Computed values

Crystal	Symmetry	System	Method	Remark	Result
Y2BiO2	I4/mmm	-	mBEEF	-	density of states within about 0.2 eV of the Fermi level 0.113 states/eV per atom
AlCu$_{3}$	P6$_{3}$/mmc, no. 194	-	HSE06	-	density of states within about 0.2 eV of the Fermi level 0.236 states/eV per atom
Hf$_{3}$GeC	Cmcm, no. 63	-	r2SCAN+rVV10	-	density of states within about 0.2 eV of the Fermi level 0.445 states/eV per atom
Cd$_{2}$Ti$_{3}$	R$\bar{3}$m, no. 166	-	PBEsol	-	density of states within about 0.2 eV of the Fermi level 1.150 states/eV per atom; spin polarisation near the Fermi level -1.18 %; largest spin moment on one atom 0.772 μB
dihafnium nitride	Pnnm, no. 58	-	MS0	-	density of states within about 0.2 eV of the Fermi level 0.435 states/eV per atom
Co$_{2}$NbZr$_{2}$	Immm, no. 71	+3.6% (001) biaxial strain, out-of-plane dimension fixed	HSE06	-	density of states within about 0.2 eV of the Fermi level 0.649 states/eV per atom; energy relative to the unstrained cell 48.07 meV/atom; mean in-plane stress, positive in tension 11.80 GPa
Sn$_{3}$Zn	I4/mmm, no. 139	-	r²SCAN	doubtful	density of states within about 0.2 eV of the Fermi level 0.453 states/eV per atom; mean Fermi velocity 12.10 10⁵ m/s
GaAuZr$_{4}$N$_{2}$	P$\bar{6}$m2, no. 187	-	HSE06	-	density of states within about 0.2 eV of the Fermi level 0.331 states/eV per atom
Zr$_{2}$CSb	P6$_{3}$/mmc, no. 194	-	MS1	-	density of states within about 0.2 eV of the Fermi level 0.483 states/eV per atom
GeSi$_{8}$C	R3m, no. 160	biaxially strained by +0.5% in the (10$\bar{1}$0) plane	r²SCAN	-	density of states within about 0.2 eV of the Fermi level 0.041 states/eV per atom; energy relative to the unstrained cell 0.626 meV/atom; mean in-plane stress, positive in tension 1.098 GPa
Ag$_{5}$Pd	Cmmm, no. 65	+2.4% (100) biaxial strain, out-of-plane dimension fixed	MS-B86bl	-	density of states within about 0.2 eV of the Fermi level 0.276 states/eV per atom
GaAlSc	Cmcm, no. 63	with the lattice vectors of ScAlSi	PBEsol	-	density of states within about 0.2 eV of the Fermi level 0.500 states/eV per atom; Drude plasma energy (mean over directions) 4.168 eV; resistivity times mean free path, ρλ (mean over directions) 14.22 10⁻¹⁶ Ω m²
PtW$_{5}$	Cmmm, no. 65	-	PBEsol	-	density of states within about 0.2 eV of the Fermi level 0.873 states/eV per atom; shear modulus (Hill average) 85.26 GPa; Young's modulus (Hill average) 234.7 GPa; Poisson's ratio (Hill average) 0.376; longitudinal speed of sound in a polycrystal 4.663 km/s; transverse speed of sound in a polycrystal 2.077 km/s
Sn$_{4}$PtIr	P4/mmm, no. 123	-	HSE06	-	density of states within about 0.2 eV of the Fermi level 0.225 states/eV per atom
PbIn$_{4}$S$_{3}$	I4/mmm, no. 139	-	N12	-	density of states within about 0.2 eV of the Fermi level 0.277 states/eV per atom
SiGe4C	P3m1	at 1.5 GPa	LDA	-	density of states within about 0.2 eV of the Fermi level 0.077 states/eV per atom